Simulation summary

N dangling bond (backed by three Ga) with added H near the interface of SiO2 on GaN(1-100), 1.0 Å into the GaN from interface 1 by r²SCAN (remark: one site in one model; shallow levels aren't counted; a lower structure may be missing) -> stable charge state across the GaN band gap 0.00 e
an N dangling bond (backed by two Si and one Ga) with added H near the interface of Si3N4 on the polar faces of GaN, 1.4 Å into the amorphous Si3N4 from interface 1, the Ga face, (0001), of GaN against Si3N4 by r²SCAN (remark: one site in one model; shallow levels aren't counted; a lower structure may be missing) -> stable charge state across the GaN band gap 0.00 e